Calculated properties

crystal	symmetry	case	measured	theory	E_f [eV/atom]
ordered Zn0.5Cd0.5TiCSe	Pmm2	(1,1) superlattice	-	PET-MAD-S 1.6 (machine-learned potential)	-0.3
cubic perovskite lanthanum aluminate	-	-	La2Al2O6 (R-3c): formation enthalpy -3588 kJ/mol (298 K)	DFT (PBEsol)	-3.4
ordered NiSe0.5S0.5	P-6m2	(3,3) superlattice	-	DFT (PBE)	-0.2
RhSi	Pnma	-	RhSi (P213): formation enthalpy -122.17 kJ/mol, or -0.63312 eV/atom	SevenNet-0 (machine-learned potential)	-0.8